DFT results

crystal & space group & case & theory & remark & result \\
\hline
CaPb2Br6 & C2/m & sheet, 1 layer & HSE06 hybrid DFT & - & calculated direct band gap 4.220 eV \\
monoclinic Pb₈S₅Se₃ & P2/m, #10 & - & HSE12 & - & calculated max. energy gap near EF 0.966 eV; calculated HOMO-LUMO gap 0.966 eV \\
TiTa2AlC2 & P63/mmc & Sn substituting for Al, 1 in 8 & r2SCAN+SOC & doubtful: it includes the strain energy of another functional's geometry & substitution energy E_sub 0.78 eV \\
Cd4ZrTiO8 & P2221 & - & MACE-MPA-0 (machine-learned potential) & - & G_Hill 38.83 GPa; VRH Young's modulus 105.7 GPa; highest phonon frequency at q = 0 for the cell used in the calculation 635.7 cm-1; mixing enthalpy with respect to P4322 Cd₂TiO₄ and P4322 Cd₂ZrO₄ 4.501 meV/atom; Voigt-Reuss-Hill Poisson ratio ν_VRH 0.361; longitudinal wave speed cL in a polycrystal 5.452 km/s \\
In2AlAs2Sb & I-4m2 & Si substituting for As, 1 in 10 & HSE06 hybrid DFT & doubtful & substitution energy E_sub 1.95 eV \\
tetragonal Mo₅Ag₂ & I4/mmm, #139 & neutral Ag vacancy, periodic cell with 35 atoms & v2-sregTM & - & density of states within about 0.4 eV of the Fermi energy 0.728 states/eV per atom \\
tetragonal Hf₄Ni₄Al₂SbAs & I4̄, #82 & - & r2SCAN meta-GGA & doubtful & electron effective mass m* 0.60 m₀ \\
orthorhombic GaVO₄ & Pnc2, #30 & Si atom occupying a Ga lattice site, Si doping level: 12.5% & r2SCAN meta-GGA & - & net magnetic moment of the simulation cell (spin only) 1 Bohr magnetons; maximum spin magnetic moment on a single atom 0.333 Bohr magnetons \\
Y₂ScRh₃ & - & (010) thin film, roughly 14 Å in thickness, a {110} face of the cubic parent, outermost rhodium substituted with iridium & r2SCAN meta-GGA & - & WF 3.44 eV \\
(001)-oriented tetragonal IrCo surface & I4₁/amd, #141 & 7.4 Å thin film & PET-OMat-S (machine-learned potential) & - & surface energy 2.83 J/m2 \\
(010)-oriented monoclinic ScZr₂Au₆ surface & C2/m, #12 & 23.0 Å thin film & vdW-DF3-opt2 & doubtful: it includes the strain energy of another functional's geometry & surface energy 1.22 J/m2 \\
Cd6SSe2Te3 & Pmm2 & Sb substituting for Se, 1 in 4 & r2SCAN+rVV10 & doubtful: it includes the strain energy of another functional's geometry & substitution energy E_sub 2.15 eV \\
Mg2TaAlB8 & P6/mmm & neutral Ta vacancy, 48-atom cell & DFT (PBEsol) & - & density of states within about 0.4 eV of the Fermi energy 0.146 states/eV per atom \\
Rb2H2Te & C2/c & (010) surface, 5.9 Å film & SCAN+rVV10 & - & IP 3.40 eV \\
Nb2TiSe6 & C2/m & sheet, 1 layer & DFT-LDA & doubtful: it includes the strain energy of another functional's geometry & ΔHf -0.88 eV atom⁻¹ \\
ReAl12 & Im-3 & (001) surface, 11.2 Å film & HSE12s & - & WF 3.97 eV \\